Simulation summary

Calculations on tetragonal BaTiO3(210) covered by RbTbS2(10-14) with r2SCAN+rVV10 yield a work of separation of 1.40 J/m², a shortest distance across of 2.28 Å and an interface dipole of -0.187 eV.

Calculations on CsAgO(110) covered by ZnSe(110) with r2SCAN+rVV10 yield a work of separation of 0.279 J/m², a shortest distance across of 2.72 Å and an interface dipole of 1.39 eV.

Calculations on cubic CdSe(110) covered by BaSnF6(01-12) with r2SCAN+rVV10 yield a work of separation of 0.365 J/m², a shortest distance across of 2.18 Å and an interface dipole of 0.380 eV.

With r2SCAN+rVV10, we obtain for Pnma HfSi(110) on R-3m LiRhO2(0001) a shortest distance across of 2.17 Å and an interface dipole of 2.21 eV.

With r2SCAN+rVV10, we obtain for a bilayer with LaOCl on top of ZrSe2 a binding energy of 11.3 meV/Å², a spacing of 3.35 Å and an interface dipole of -0.0918 eV.

Calculations on P63/mmc C(0001) on Fm-3m LiF(100) with r2SCAN+rVV10 with HSE06 band edges (remark: this method failed a lab check: a barrier's change between two metals on one substrate) yield an electron barrier of 6.71 eV and a hole barrier of 5.13 eV.

Calculations on In0.5625Al0.4375P/In0.75Ga0.25P on In0.75Ga0.25P(001) with HSE06 with spin–orbit coupling yield an electron barrier from the first layer into the second of -0.311 eV, a hole barrier from the first layer into the second of -0.176 eV, a calculated first layer's gap of 2.05 eV and a calculated second layer's gap of 1.57 eV.

With r2SCAN+rVV10 with HSE06 band edges, we obtain for phosphorene monolayer/AuIn2(111) (remark: this method failed a lab check: a barrier's change between two contacts, against spectra) an electron barrier of 0.343 eV and a hole barrier of 1.17 eV.

Calculations on Pm-3m SrZrO3(110) on Fm-3m RbI(110) with r2SCAN+rVV10 with HSE06 band edges yield a valence offset (film less substrate) of -0.482 eV and a conduction offset (film less substrate) of -0.239 eV.

Calculations on Fm-3m KH(110) on Pm-3m BaSnO3(110), fit 4 with r2SCAN+rVV10 yield a work of separation of 0.951 J/m², a shortest distance across of 2.59 Å and an interface dipole of -0.915 eV.

Calculations on CdCN2(01-12) covered by Na(110) with r2SCAN+rVV10 (remark: this method failed a lab check: work of separation) yield a work of separation of 0.633 J/m².

Calculations on the (001) surface of Sc3Ga4 (Immm) with DFT (PBEsol) yield a surface energy of 1.21 J/m².